Computed values

crystal	system	functional	remark	result
formation of Mo(N(CH₃)₂)F₅ and Al(N(CH₃)₂)2F from MoF₆ and Al(N(CH₃)₂)3 via gas-phase ligand exchange	-	ωB97M-V//ωB97X-D3(BJ)	not checked against measurements	enthalpy of the singlet transition state for step 2 of 2 relative to the separated reactants at 298 K -118.5 kJ mol⁻¹
the gas-phase ligand exchange HfF4 + SiH2Cl2 → HfHF3 + SiHCl2F	-	CCSD(T)//ωB97X-D3(BJ)	not checked against measurements; its basis overbinds saddles with such heavy atoms, so the barrier is probably too low	enthalpy of the singlet transition state for step 1 of 2 relative to the separated reactants at 298 K 63.7 kJ mol⁻¹
metathesis reaction MoF₆ + AlH₃ → MoHF₅ + AlH₂F in the gas phase	-	CCSD(T)//ωB97X-D3(BJ)	not checked against measurements; its basis overbinds saddles with such heavy atoms, so the barrier is probably too low	enthalpy of the singlet transition state for step 2 of 2 relative to the separated reactants at 298 K -102.8 kJ mol⁻¹
gas-phase ligand exchange Mo(CH2CHCH2)Cp(CO)2 + BH3 → MoHCp(CO)2 + BH2CH2CHCH2	-	r2SCAN-D4//ωB97X-D3(BJ)	not checked against measurements	enthalpy of the singlet transition state for step 1 of 2 relative to the separated reactants at 298 K 34.7 kJ mol⁻¹
gas-phase ligand exchange Ir(acac)(CO)2 + AlI3 → IrI(CO)2 + Al(acac)I2	acac: acetylacetonate	PBE0-D3(BJ)//ωB97X-D3(BJ)	not checked against measurements; one step's saddle wasn't found in DFT	enthalpy of the singlet transition state for step 1 of 2 relative to the separated reactants at 298 K -84.8 kJ mol⁻¹
gas-phase ligand exchange NiCp2 + AlH3 → NiHCp + AlH2Cp	-	PBE0-D3(BJ)//ωB97X-D3(BJ)	not checked against measurements	TS enthalpy at 298 K vs. separated reactants (triplet path, step 1 of 2) -8.1 kJ mol⁻¹
gas-phase ligand exchange Ir(acac)(cod) + BH3 → IrH(cod) + BH2OC(CH3)(CHC(CH3)(O))	acac: acetylacetonate, cod: 1,5-cyclooctadiene	PW6B95-D3(BJ)//ωB97X-D3(BJ)	not checked against measurements	enthalpy of the singlet transition state for step 2 of 2 relative to the separated reactants at 298 K -54.3 kJ mol⁻¹
gas-phase ligand exchange MoH2Cp2 + Zn(C2H5)2 → MoH(C2H5)Cp2 + ZnH(C2H5)	-	r2SCAN-D4//ωB97X-D3(BJ)	not checked against measurements; part of the path wasn't followed, so the barrier may be higher	enthalpy of the singlet transition state relative to the separated reactants at 298 K 138.0 kJ mol⁻¹
gas-phase silylation Rh(C2H4)2Cp + SiH4 → Rh(C2H4)2(SiH3) + CpH	-	PBE0-D3(BJ)//ωB97X-D3(BJ)	not checked against measurements; a lower saddle may exist	enthalpy of the singlet transition state for step 1 of 2 relative to the separated reactants at 298 K 132.4 kJ mol⁻¹
the gas-phase ligand exchange WF6 + TiCl4 → WClF5 + TiCl3F	-	PBE0-D3(BJ)//ωB97X-D3(BJ)	not checked against measurements	enthalpy of the singlet transition state for step 2 of 2 relative to the separated reactants at 298 K 63.8 kJ mol⁻¹
gas-phase reaction between RhCl(PF₃)₂ and atomic H yielding Rh(PF₃)₂ and HCl by abstraction	-	PW6B95-D3(BJ)//ωB97X-D3(BJ)	the same calculation in ωB97M-V missed its lab check on activation energies; the saddle lies below the separated products; part of the path wasn't followed, so the barrier may be higher	transition-state enthalpy at 298 K (relative to the separated reactants, doublet path) -125.9 kJ/mol
gas-phase protolysis Ni(acac)2 + N2H4 → Ni(NH2NH)(acac) + Hacac	Hacac: acetylacetone (enol), acac: acetylacetonate	PBE0-D3(BJ)//ωB97X-D3(BJ) (ωB97X-V for some structures)	the same calculation in ωB97M-V missed its lab check on activation energies; a ground state's spin is unsure; spin-contaminated	enthalpy of the singlet transition state for step 2 of 2 relative to the separated reactants at 298 K 36.0 kJ mol⁻¹
the gas-phase ligand exchange Pt(MeCp)(CH3)3 + Al(CH3)2Cl → Pt(MeCp)(CH3)2Cl + Al(CH3)3	-	ωB97M-V//ωB97X-D3(BJ)	not checked against measurements	enthalpy of the singlet transition state for step 2 of 2 relative to the separated reactants at 298 K 80.6 kJ mol⁻¹
gas-phase oxidative addition Ru(C2H5)Cp(CO) + H2 → RuH2(C2H5)Cp(CO)	-	PW6B95-D3(BJ)//ωB97X-D3(BJ)	the same calculation in ωB97M-V missed its lab check on activation energies; part of the path wasn't followed, so the barrier may be higher; a lower saddle may exist; one step's saddle wasn't found in DFT	enthalpy of the singlet transition state for step 1 of 2 relative to the separated reactants at 298 K 58.4 kJ mol⁻¹
reaction of IrF₆ with HI to form IrF₅I and HF in the gas phase	-	CCSD(T)//ωB97X-D3(BJ)	the same calculation in ωB97M-V missed its lab check on activation energies; strong spin-orbit coupling is left out; its basis overbinds saddles with such heavy atoms, so the barrier is probably too low	transition-state enthalpy at 298 K (relative to the separated reactants, quartet path, step 2 of 2) 1.1 kJ/mol
the gas-phase ligand exchange RhCl(PF3)2 + SiH2Cl2 → RhH(PF3)2 + SiHCl3	-	PBE0-D3(BJ)//ωB97X-D3(BJ)	not checked against measurements	enthalpy of the singlet transition state for step 2 of 2 relative to the separated reactants at 298 K -59.2 kJ mol⁻¹
gas-phase reaction SiCl3(CH2CH2CH3) + Si(NH2)4 → Si(NH2)3(NHSiCl2(CH2CH2CH3)) + HCl	second reactant: a molecular model of an amino group; surface modeled: silicon nitride	PBE0-D3(BJ)//ωB97X-D3(BJ)	not checked against measurements	enthalpy of the singlet transition state for step 1 of 2 relative to the separated reactants at 298 K 17.8 kJ mol⁻¹
metathesis reaction SiCl₄ + AlH(CH₃)₂ → SiHCl₃ + Al(CH₃)₂Cl in the gas phase	-	PW6B95-D3(BJ)//ωB97X-D3(BJ)	not checked against measurements	enthalpy of the singlet transition state for step 2 of 2 relative to the separated reactants at 298 K -15.2 kJ mol⁻¹
gas-phase ligand exchange Cu(iPr-amd) + AlH(CH3)2 → CuH + Al(iPr-amd)(CH3)2	iPr-amd: N,N'-diisopropylacetamidinate	PW6B95-D3(BJ)//ωB97X-D3(BJ)	not checked against measurements	enthalpy of the singlet transition state for step 2 of 2 relative to the separated reactants at 298 K -228.4 kJ mol⁻¹
gas-phase reaction of RhCl(CO)₂ with SiH₄ giving the oxidative-addition product RhH(SiH₃)Cl(CO)₂	-	CCSD(T)//ωB97X-D3(BJ)	the same calculation in ωB97M-V missed its lab check on activation energies; a lower saddle may exist; its basis overbinds saddles with such heavy atoms, so the barrier is probably too low	enthalpy of the singlet transition state for step 2 of 2 relative to the separated reactants at 298 K -69.8 kJ mol⁻¹
gas-phase ligand exchange TiCpCl3 + Al(CH3)3 → Ti(CH3)CpCl2 + Al(CH3)2Cl	-	ωB97M-V//ωB97X-D3(BJ)	not checked against measurements	enthalpy of the singlet transition state for step 2 of 2 relative to the separated reactants at 298 K -4.9 kJ mol⁻¹
gas-phase ligand exchange Pt(CH3)3Cp + AlH3 → PtH(CH3)3 + AlH2Cp	-	ωB97M-V//ωB97X-D3(BJ)	not checked against measurements; one step's saddle wasn't found in DFT	enthalpy of the singlet transition state for step 1 of 2 relative to the separated reactants at 298 K 8.1 kJ mol⁻¹
metathesis reaction CrO₂Cl₂ + BH₃ → CrH(O)₂Cl + BH₂Cl in the gas phase	-	r2SCAN-D4//ωB97X-D3(BJ)	not checked against measurements	enthalpy of the singlet transition state for step 2 of 2 relative to the separated reactants at 298 K -39.1 kJ mol⁻¹
gas-phase ligand exchange Ir(acac)(CO)2 + Al(CH3)2Cl → IrCl(CO)2 + Al(acac)(CH3)2	acac: acetylacetonate	r2SCAN-D4//ωB97X-D3(BJ)	not checked against measurements	enthalpy of the singlet transition state for step 2 of 2 relative to the separated reactants at 298 K -77.4 kJ mol⁻¹